DFT results

| Compound | System | Method | Result |
|---|---|---|---|
| transition state for gas-phase ligand exchange between PtCl2(CO)2 and BH3 to give PtHCl(CO)2 and BH2Cl | singlet-state reaction | ωB97X-D3(BJ) | magnitude of the imaginary wavenumber 158 cm-1; net charge of the first reactant fragment from Hirshfeld population analysis 0.31 e |
| transition state for gas-phase ligand exchange between NbCl5 and SiH2Cl2 to give NbHCl4 and SiHCl3 | singlet-state reaction | ωB97X-D3(BJ) | magnitude of the imaginary wavenumber 89 cm-1; Nb–Si distance for the extra bond between the two reactants 3.20 Å; Mayer bond order of the additional Nb–Si bond between the two reactants 0.20; net charge of the first reactant fragment from Hirshfeld population analysis 0.10 e |
| the transition state of the gas-phase ligand exchange TiI4 + Al(C2H5)3 → Ti(C2H5)I3 + Al(C2H5)2I | singlet path, step 2 of 2 | ωB97X-D3(BJ) | magnitude of the imaginary wavenumber 51 cm-1; net charge of the first reactant fragment from Hirshfeld population analysis -0.13 e |
| transition state of the gas-phase reaction Hf(CH3O)3Cp + HOSiH2OSiH2OH → Hf(OSiH2OSiH2OH)(CH3O)3 + CpH | singlet path, step 2 of 2; path: direct proton transfer from the second OH; second reactant: a molecular model of a pair of neighbouring silanols; surface modeled: silica | ωB97X-D3(BJ) | magnitude of the imaginary wavenumber 1001 cm-1; Hf–O distance for the extra bond between the two reactants 2.25 Å; Mayer bond order of the additional Hf–O bond between the two reactants 0.46; net charge of the first reactant fragment from Hirshfeld population analysis 0.23 e |